{"compound": "cerium substituted for hafnium at the head-to-tail 90° domain wall on the (011) plane of HfO2 (space group Pca2_1)", "system": "twin domains related by (a,c,b), b and c interchanged, defect charge 0, site (0, 0, 0) of the nonpolar parent cell, 74 Å² of wall per defect", "method": "r2SCAN+rVV10", "remark": "not checked against measurements; the wall slides freely from some places", "binding energy of the defect to the domain wall, positive for attraction [eV]": 0.092}
{"compound": "Sc_Al + V_N complex at the (21-30)-plane 180° domain wall in wurtzite AlN", "system": "IDB* domain wall, kink-to-kink distance 2½ cells, step carried by the kinks already present, charge +1, two-site defect at (0.333, 0.667, 0) and (0.667, 0.333, 0) of the nonpolar parent unit cell, planar defect density of 1 per 82 Å² of wall", "method": "r2SCAN+rVV10", "remark": "not checked against measurements; uncorrected for its images' field, which can attract the wall", "binding energy of the defect to the domain wall, positive for attraction [eV]": 0.386, "abs(E_domain 1 − E_domain 2) of the defect [eV]": 0.000}
{"compound": "Fe_Ti–V_O pair at a (100)-oriented 180° domain wall of tetragonal PbTiO3", "system": "with a and b clamped to SrTiO3, charge +1, defect at (0.5, 0.5, 0.5) and (0.5, 0.5, 0) of the non-polar parent's cell, one defect per 65 Å² of wall", "method": "PBEsol on r2SCAN+rVV10 geometries", "remark": "not checked against measurements; the defect partly reverses its neighbours; uncorrected for its images' field, which can attract the wall", "binding energy of the defect to the domain wall, positive for attraction [eV]": 0.161, "abs(E_domain 1 − E_domain 2) of the defect [eV]": 0.099}
{"compound": "a vacancy of O at the 180° domain wall on (010) in polar orthorhombic (Pca21) Hf0.5Zr0.5O2", "system": "with the tetragonal pattern kept and the polar layers in register, cations ordered in planes that alternate along c, at +1% biaxial strain across the polar axis, charge +2, defect at (0.25, 0.75, 0.25) of the non-polar parent's cell, 3-fold O site, one defect per 53 Å² of wall", "method": "PBEsol on r2SCAN+rVV10 geometries", "remark": "not checked against measurements; the periodic cell distorts the wall's potential step; the wall slides freely from some places; the wall is held partway through a step, so it depends on the defects' spacing; uncorrected for its images' field, which can attract the wall", "binding energy of the defect to the domain wall, positive for attraction [eV]": 0.485}
{"compound": "pair of Mg and Hf atoms, each substituting for Al, at the 180° domain wall on the (21-30) plane of wurtzite AlN", "system": "IDB* domain wall, kink-to-kink distance 2½ cells, step carried by the kinks already present, charge 0, two-site defect at (0.333, 0.667, 0) and (-0.667, -0.333, 0) of the nonpolar parent unit cell, planar defect density of 1 per 82 Å² of wall", "method": "r2SCAN on r2SCAN+rVV10 geometries", "remark": "not checked against measurements", "binding energy of the defect to the domain wall, positive for attraction [eV]": 0.039, "abs(E_domain 1 − E_domain 2) of the defect [eV]": 0.000}
{"compound": "Al_Hf + V_O complex at the (100)-plane 180° domain wall in Pca2₁ orthorhombic Hf0.5Zr0.5O2", "system": "tetragonal displacement pattern reversed, zero shift between polar layers, layered cation ordering alternating along the c axis, defect pair with q = +1 at (0, 0, 0) and (-0.25, -0.25, 0.25) in nonpolar parent coordinates, O site of coordination number 3, areal pair density 1/(51 Å²) on the wall", "method": "r2SCAN+rVV10", "remark": "not checked against measurements; the wall slides freely from some places; uncorrected for its images' field, which can attract the wall", "binding energy of the defect to the domain wall, positive for attraction [eV]": 0.738}
{"compound": "a vacancy of O at the 180° domain wall on (100) in tetragonal PbTiO3", "system": "with a and b clamped to SrTiO3, charge +2, defect at (0.5, 0.5, 0) of the non-polar parent's cell, one defect per 145 Å² of wall", "method": "r2SCAN+rVV10", "remark": "not checked against measurements; uncorrected for its images' field, which can attract the wall", "binding energy of the defect to the domain wall, positive for attraction [eV]": 0.326, "abs(E_domain 1 − E_domain 2) of the defect [eV]": 0.001}
{"compound": "substitutional Y on the Al site at the 180° domain wall lying in the (21-30) plane of wurtzite AlN", "system": "IDB* with kinks every 2½ cells, wall stepping by motion of these kinks, -2% biaxial strain perpendicular to the polar axis, charge state 0, one defect per 81 Å² of wall area", "method": "HSE06 on r2SCAN+rVV10 geometries", "remark": "not checked against measurements; a deeper place may be missing", "binding energy of the defect to the domain wall, positive for attraction [eV]": 0.071}
{"compound": "La substituting for Hf at the 180° domain wall on (010) in ferroelectric orthorhombic (Pca2_1) Hf0.5Zr0.5O2", "system": "tetragonal mode flipped at the wall with zero polar-layer shift (local Pbca stacking), (001)-layered cations, defect charge -1, located at (0, 0, 0) of the nonpolar prototype cell, areal defect density 1/(53 Å²)", "method": "HSE06 on r2SCAN+rVV10 geometries", "remark": "not checked against measurements; uncorrected for its images' field, which can attract the wall", "binding energy of the defect to the domain wall, positive for attraction [eV]": 0.084, "abs(E_domain 1 − E_domain 2) of the defect [eV]": 0.000}
{"compound": "La substituting for Zr at the 180° domain wall on (100) in ferroelectric orthorhombic (Pca2_1) ZrO2", "system": "tetragonal order parameter of equal sign on both sides, polar layers in registry, charge q = -1, defect at (0, 0, 0) referred to the nonpolar parent cell, 51 Å² of wall per defect", "method": "PBEsol on r2SCAN+rVV10 geometries", "remark": "not checked against measurements; the wall slides freely from some places; the fixed cell favours places midway through a step; uncorrected for its images' field, which can attract the wall", "binding energy of the defect to the domain wall, positive for attraction [eV]": 0.142}
{"compound": "Gd substituting for Hf at the 180° domain wall on (010) in ferroelectric orthorhombic (Pca2_1) HfO2", "system": "tetragonal order parameter of equal sign on both sides, polar layers in registry, charge q = -1, defect at (0, 0, 0) referred to the nonpolar parent cell, 53 Å² of wall per defect", "method": "HSE06 on r2SCAN+rVV10 geometries", "remark": "not checked against measurements; uncorrected for its images' field, which can attract the wall", "binding energy of the defect to the domain wall, positive for attraction [eV]": 0.048, "abs(E_domain 1 − E_domain 2) of the defect [eV]": 0.002}
{"compound": "Hf substituting for Zr at the 180° domain wall on (100) in ferroelectric orthorhombic (Pca2_1) ZrO2", "system": "tetragonal order parameter of equal sign on both sides, polar layers in registry, charge q = 0, defect at (0, 0, 0) referred to the nonpolar parent cell, 51 Å² of wall per defect", "method": "LDA on r2SCAN+rVV10 geometries", "remark": "not checked against measurements; the fixed cell favours places midway through a step", "binding energy of the defect to the domain wall, positive for attraction [eV]": 0.000}
{"compound": "proton bonded to O at the 180° domain wall on (010) in polar orthorhombic (Pca2₁) Hf0.5Zr0.5O2", "system": "DW with tetragonal motif retained and polar layers lined up, [001] layered cation order, net defect charge +1 e, frac. coords (0.25, 0.75, 0.25) in the nonpolar parent, O site (CN 3), 53 Å² of DW per defect", "method": "r2SCAN+rVV10", "remark": "not checked against measurements; the proton changes its anion as the wall passes; a lower form on the path isn't counted; uncorrected for its images' field, which can attract the wall", "binding energy of the defect to the domain wall, positive for attraction [eV]": -0.004}
{"compound": "Y substituting for Zr at the 180° domain wall on (100) in ferroelectric orthorhombic (Pca2_1) ZrO2", "system": "with the tetragonal pattern reversed and the polar layers in register, charge -1, defect at (0, 0, 0) of the non-polar parent's cell, one defect per 51 Å² of wall", "method": "r2SCAN on r2SCAN+rVV10 geometries", "remark": "not checked against measurements; uncorrected for its images' field, which can attract the wall", "binding energy of the defect to the domain wall, positive for attraction [eV]": 0.093, "abs(E_domain 1 − E_domain 2) of the defect [eV]": 0.000}
{"compound": "V_N at a (10-10) 180° domain wall in wurtzite AlN", "system": "IDB* (zigzag), biaxial (0001) strain of -2%, defect charge state +1, areal density on the wall 1/(92 Å²)", "method": "r2SCAN on r2SCAN+rVV10 geometries", "remark": "not checked against measurements; uncorrected for its images' field, which can attract the wall", "binding energy of the defect to the domain wall, positive for attraction [eV]": 0.266, "abs(E_domain 1 − E_domain 2) of the defect [eV]": 0.000}
{"compound": "Al in place of Hf at the head-to-tail 90° domain wall on (011) in polar orthorhombic (Pca21) HfO2", "system": "a twin that exchanges b and c, by the operation (a,c,b), charge -1, defect at (0.5, 0.5, 0) of the non-polar parent's cell, one defect per 74 Å² of wall", "method": "r2SCAN on r2SCAN+rVV10 geometries", "remark": "not checked against measurements; the two domains differ here, though by symmetry they shouldn't; the periodic cell distorts the wall's potential step; the wall slides freely from some places; the wall is held partway through a step, so it depends on the defects' spacing; uncorrected for its images' field, which can attract the wall", "binding energy of the defect to the domain wall, positive for attraction [eV]": 0.235}
{"compound": "Mg in place of Al paired with O in place of N at the 180° domain wall on (11-20) in wurtzite AlN", "system": "the armchair inversion boundary, charge 0, defect at (0.333, 0.667, 0) and (-0.333, 0.333, 0) of the non-polar parent's cell, one defect per 107 Å² of wall", "method": "HSE06 on r2SCAN+rVV10 geometries", "remark": "not checked against measurements", "binding energy of the defect to the domain wall, positive for attraction [eV]": 0.101, "abs(E_domain 1 − E_domain 2) of the defect [eV]": 0.000}
{"compound": "substitutional Sr on the Al site at the 180° domain wall lying in the (11-20) plane of wurtzite AlN", "system": "wall: armchair IDB, defect charge: -1, wall area per defect: 107 Å²", "method": "r2SCAN on r2SCAN+rVV10 geometries", "remark": "not checked against measurements; a deeper place may be missing; uncorrected for its images' field, which can attract the wall", "binding energy of the defect to the domain wall, positive for attraction [eV]": 0.063}
{"compound": "O-site vacancy at the (010)-plane 180° domain wall in Pca2₁ orthorhombic ZrO2", "system": "Pbca-type wall with reversed tetragonal displacements and in-register polar layers, defect of charge +2 at fractional coordinates (0.25, 0.75, 0.25) of the nonpolar parent, 3-fold oxygen site, wall area per defect 54 Å²", "method": "r2SCAN on r2SCAN+rVV10 geometries", "remark": "not checked against measurements; uncorrected for its images' field, which can attract the wall", "binding energy of the defect to the domain wall, positive for attraction [eV]": -0.002, "abs(E_domain 1 − E_domain 2) of the defect [eV]": 0.001}
{"compound": "tin substituting for titanium at the 180-degree domain wall on (100) in tetragonal PbTiO3", "system": "pseudomorphic to SrTiO3, q = 0, defect coordinates (0.5, 0.5, 0.5) referred to the non-polar parent structure, defect coverage of one per 65 Å² of wall", "method": "HSE06 on r2SCAN+rVV10 geometries", "remark": "not checked against measurements", "binding energy of the defect to the domain wall, positive for attraction [eV]": 0.135, "abs(E_domain 1 − E_domain 2) of the defect [eV]": 0.002}
{"compound": "aluminum substituting for titanium at the 180-degree domain wall on (100) in tetragonal BaTiO3", "system": "pseudomorphic to SrTiO3, q = -1, defect coordinates (0.5, 0.5, 0.5) referred to the non-polar parent structure, defect coverage of one per 65 Å² of wall", "method": "PBEsol on r2SCAN+rVV10 geometries", "remark": "not checked against measurements; uncorrected for its images' field, which can attract the wall", "binding energy of the defect to the domain wall, positive for attraction [eV]": 0.011, "abs(E_domain 1 − E_domain 2) of the defect [eV]": 0.001}
{"compound": "potassium on the lithium sublattice at the 180-degree (11-20) domain wall in R3c-phase LiNbO3", "system": "Y domain wall, defect in charge state 0 at fractional (0.25, 0.25, 0.25) of the non-polar rhombohedral parent cell, 82 Å² of wall area per defect", "method": "r2SCAN on r2SCAN+rVV10 geometries", "remark": "not checked against measurements", "binding energy of the defect to the domain wall, positive for attraction [eV]": 0.110, "abs(E_domain 1 − E_domain 2) of the defect [eV]": 0.001}
{"compound": "substitutional Si on the Zn site at the 180° domain wall lying in the (21-30) plane of wurtzite ZnO", "system": "kinked IDB*, kink spacing 2½ cells, migrating by kink motion, charge state +2, one defect per 89 Å² of wall", "method": "LDA on r2SCAN+rVV10 geometries", "remark": "not checked against measurements; uncorrected for its images' field, which can attract the wall", "binding energy of the defect to the domain wall, positive for attraction [eV]": 0.188, "abs(E_domain 1 − E_domain 2) of the defect [eV]": 0.001}
{"compound": "Y_Hf + V_O complex at the (100)-plane 180° domain wall in Pca2₁ orthorhombic HfO2", "system": "no sign change of the tetragonal order parameter at the wall, polar sheets in register, charge +1 defect at (x, y, z) = (0.5, 0, 0.5) and (0.25, -0.25, 0.75) of the nonpolar parent cell, 3-fold O site, one such defect every 51 Å² of wall", "method": "r2SCAN+rVV10", "remark": "not checked against measurements; the wall slides freely from some places; the fixed cell favours places midway through a step; uncorrected for its images' field, which can attract the wall", "binding energy of the defect to the domain wall, positive for attraction [eV]": 0.616}
{"compound": "a proton bound to O at the 180° domain wall on (100) in tetragonal BaTiO3", "system": "with a and b clamped to SrTiO3, charge +1, defect at (0, 0.5, 0.5) of the non-polar parent's cell, one defect per 65 Å² of wall", "method": "r2SCAN on r2SCAN+rVV10 geometries", "remark": "not checked against measurements; uncorrected for its images' field, which can attract the wall", "binding energy of the defect to the domain wall, positive for attraction [eV]": 0.012, "abs(E_domain 1 − E_domain 2) of the defect [eV]": 0.000}
{"compound": "silicon substituted for hafnium at the head-to-tail 90° domain wall on the (011) plane of HfO2 (space group Pca2_1)", "system": "twin domains related by (a,c,b), b and c interchanged, defect charge 0, site (0, 0, 0) of the nonpolar parent cell, 74 Å² of wall per defect", "method": "LDA on r2SCAN+rVV10 geometries", "remark": "not checked against measurements; the wall slides freely from some places", "binding energy of the defect to the domain wall, positive for attraction [eV]": 0.547}
{"compound": "In substituting for Ti at the head-to-tail 90° (101) domain wall in tetragonal PbTiO3", "system": "charge state -1, defect at fractional coordinates (0.5, 0.5, 0.5) of the nonpolar parent cell, one defect per 89 Å² of domain wall", "method": "r2SCAN on r2SCAN+rVV10 geometries", "remark": "not checked against measurements; the periodic cell distorts the wall's potential step; uncorrected for its images' field, which can attract the wall", "binding energy of the defect to the domain wall, positive for attraction [eV]": 0.131, "abs(E_domain 1 − E_domain 2) of the defect [eV]": 0.000}
{"compound": "F in place of O at the 180° domain wall on (11-20) in R3c LiNbO3", "system": "the Y wall, charge +1, defect at (0.25, 0.625, 0.875) of the non-polar parent's rhombohedral cell, one defect per 82 Å² of wall", "method": "r2SCAN on r2SCAN+rVV10 geometries", "remark": "not checked against measurements; uncorrected for its images' field, which can attract the wall", "binding energy of the defect to the domain wall, positive for attraction [eV]": -0.023, "abs(E_domain 1 − E_domain 2) of the defect [eV]": 0.018}
{"compound": "substitutional In on the Al site at the 180° domain wall lying in the (10-10) plane of wurtzite AlN", "system": "IDB*-type inversion domain wall (zigzag), defect in the 0 charge state, areal defect density 1/93 Å⁻²", "method": "r2SCAN+rVV10", "remark": "not checked against measurements", "binding energy of the defect to the domain wall, positive for attraction [eV]": 0.007, "abs(E_domain 1 − E_domain 2) of the defect [eV]": 0.000}
{"compound": "substitutional B on the Al site at the 180° domain wall lying in the (10-10) plane of wurtzite AlN", "system": "IDB* (zigzag), biaxial (0001) strain of +4%, defect charge state 0, areal density on the wall 1/(94 Å²)", "method": "HSE06 on r2SCAN+rVV10 geometries", "remark": "not checked against measurements", "binding energy of the defect to the domain wall, positive for attraction [eV]": 0.061, "abs(E_domain 1 − E_domain 2) of the defect [eV]": 0.000}
{"compound": "substitutional Mg on the Ga site at the 180° domain wall lying in the (21-30) plane of wurtzite GaN", "system": "kinked IDB*, kink spacing 2½ cells, migrating by kink motion, charge state -1, one defect per 87 Å² of wall", "method": "r2SCAN on r2SCAN+rVV10 geometries", "remark": "not checked against measurements; uncorrected for its images' field, which can attract the wall", "binding energy of the defect to the domain wall, positive for attraction [eV]": 0.082, "abs(E_domain 1 − E_domain 2) of the defect [eV]": 0.000}
{"compound": "Nd in place of Li at the 180° domain wall on (11-20) in R3c LiNbO3", "system": "the Y wall, charge +2, defect at (0.25, 0.25, 0.25) of the non-polar parent's rhombohedral cell, one defect per 82 Å² of wall", "method": "r2SCAN+rVV10", "remark": "not checked against measurements; uncorrected for its images' field, which can attract the wall", "binding energy of the defect to the domain wall, positive for attraction [eV]": 0.094, "abs(E_domain 1 − E_domain 2) of the defect [eV]": 0.000}